Simulation summary

| compound | case | theory | remark | shortest C-Ir bond length between adsorbate and surface [angstrom] |
|---|---|---|---|---|
| CoCp(CO)2 adsorbed on bare Ir(111) | undissociated, 0.98 molecules/nm² | rev-vdW-DF2 | partly dissociated, with a bond stretched by over 18%; at best metastable, as a reacted form is lower in r2SCAN+rVV10 | 1.93 |